1. attack by H2O2, with retention of its O–O bond, that ruptures the Hf–O bond of a Hf(OH)F2-OHf(OH)3 cluster representing HfO2 in aqueous medium, 3 further explicit waters, etchant at 1 mol/L, a path on which the metal first binds the new group: ωB97M-V/C-PCM//B3LYP-D4 (remark: this method missed its lab check; in ωB97M-V/SMD it lies below a neighboring minimum, so is no barrier from that side; includes the metal's uptake of water; the metal may hold too few waters; forms with a further bridge, which can be much lower, were left out) relative free energy of the second transition structure (H transfer) at 25 °C, with the sum of the isolated reactants set to zero -159.8 kJ/mol
2. wet-etch scission of the Si-Si bond of the Si-rich SiN_x model cluster SiH2(NH2)-SiH3 by HF, 3 further explicit waters, etchant at 1 mol/L, associative path: DLPNO-CCSD(T)/CBS//B3LYP-D4 plus ωB97M-V/SMD solvation (remark: this method missed its lab check; in ωB97M-V/SMD it lies below a neighboring minimum, so is no barrier from that side; a structure keeps a stray imaginary mode) G_rel(TS2) at 25 °C (Si–O bond making, isolated reactants = 0) 6.3 kJ/mol
3. the aqueous oxidation of the Ge-Si bond of Ge(OH)3-SiH3 (a cluster model of SiGe) by H2O2 with NH3, 3 further explicit waters, etchant at 1 mol/L, its parts already together, multistep oxidation: r2SCAN-D4/SMD//B3LYP-D4 (remark: this method missed its lab check; no saddle was found, so a constrained structure stands in for it) G(TS2) − G(separated reactants) for the Ge–Si bond-breaking step at 25 °C 15.0 kJ/mol
4. the aqueous cleavage of the Si-O bond of Si(OH)2-O in the ring Si(OH)2O(SiH2O) (a cluster model of strained SiO2) by HF with HCl, 3 further explicit waters, etchant at 1 mol/L, its parts already together, associative path: DLPNO-CCSD(T)/CBS//B3LYP-D4 plus ωB97M-V/SMD solvation (remark: this method missed its lab check; no saddle was found, so a constrained structure stands in for it; in ωB97M-V/SMD it lies below a neighboring minimum, so is no barrier from that side) Gibbs free energy ΔG at 25 °C of the second transition state, in which the Si–O bond breaks and H is transferred, referenced to infinitely separated reactants -26.2 kJ/mol
5. Si-H bond cleavage of cluster SiH(GeH3)2-H (SiGe model) by H2O(aq) helped by NH3, 3 further explicit waters, etchant at 1 mol/L, associative path: ωB97M-V/SMD//B3LYP-D4 (remark: this method missed its lab check; no saddle was found, so a constrained structure stands in for it) G(TS2) − G(separated reactants) for the Si–H bond-breaking step at 25 °C 102.8 kJ/mol
6. Si–N bond-breaking reaction between OH⁻ and a cluster mimicking silicon nitride (Si(OH)3-NHSiF3) under aqueous conditions, 3 further explicit waters, etchant at 1 mol/L, associative path: ωB97M-V/SMD//B3LYP-D4 (remark: this method missed its lab check; no saddle was found, so a constrained structure stands in for it) G(TS2) − G(separated reactants) for the Si–N bond-breaking step at 25 °C 34.6 kJ/mol
7. the aqueous cleavage of the Si-H bond of Si(SiH3)3-H (a cluster model of silicon) by HF2⁻, 1 further explicit water, etchant at 1 mol/L, associative path: r2SCAN-D4/SMD//B3LYP-D4 (remark: this method missed its lab check; no saddle was found, so a constrained structure stands in for it; with so few waters the separated reactants lie too high, so the etchant seems too reactive) relative Gibbs energy of TS2 (Si-H cleavage and H transfer, 25 °C, separated reactants = 0) 88.4 kJ/mol
8. the aqueous oxidation of the Ge-Sn bond of GeF3-SnH3 (a cluster model of GeSn) by HO2⁻, 3 further explicit waters, etchant at 1 mol/L, multistep oxidation: r2SCAN-D4/SMD//B3LYP-D4 (remark: this method missed its lab check; no saddle was found, so a constrained structure stands in for it) G_rel(TS2) at 25 °C (Ge–O bond making, isolated reactants = 0) 18.5 kJ/mol
9. the aqueous oxidation of the Si-Si bond of Si(OH)3-SiH2OH (a cluster model of silicon) by H2O2, 3 further explicit waters, etchant at 1 mol/L, multistep oxidation: r2SCAN-D4/SMD//B3LYP-D4 (remark: this method missed its lab check; in ωB97M-V/SMD it lies below a neighboring minimum, so is no barrier from that side) relative free energy of the second transition structure (H transfer) at 25 °C, with the sum of the isolated reactants set to zero 41.7 kJ/mol
10. oxidation of the Si–Ge bond in SiGe (modeled by the cluster Si(GeH3)2(OH)-GeH3) by H2O2 combined with HCl in aqueous solution, 3 further explicit waters, etchant at 1 mol/L, its parts already together, multistep oxidation: LC-ωPBE-D3(BJ)/SMD//B3LYP-D4 (remark: this method missed its lab check; a structure keeps a stray imaginary mode) Gibbs energy of the second transition state relative to the separated reactants (Si-O forms, Ge-O forms, Si-Ge breaks and O-O breaks, 25 °C) 122.8 kJ/mol
11. H3PO4 attack on a Si(OH)F2-OSiH3 cluster representing SiO2 with Si–O bond rupture in aqueous medium, 6 further explicit waters, etchant at 1 mol/L, associative path: ωB97M-V/C-PCM//B3LYP-D4 (remark: this method missed its lab check; in ωB97M-V/SMD it lies below a neighboring minimum, so is no barrier from that side) relative free energy of the second transition structure (H transfer) at 25 °C, with the sum of the isolated reactants set to zero 68.1 kJ/mol, ΔG(TS3, Si–O cleavage) vs. separated reactants at 25 °C 70.7 kJ/mol
12. Si–N bond-breaking reaction between H2PO4⁻ and a cluster mimicking silicon nitride (SiH(OH)2-NHSiH3) under aqueous conditions, 3 further explicit waters, etchant at 1 mol/L, associative path: ωB97M-V/C-PCM//B3LYP-D4 (remark: this method missed its lab check; no saddle was found, so a constrained structure stands in for it; in ωB97M-V/SMD it lies below a neighboring minimum, so is no barrier from that side) G(TS2) − G(separated reactants) for the Si–N bond-breaking step at 25 °C -7.8 kJ/mol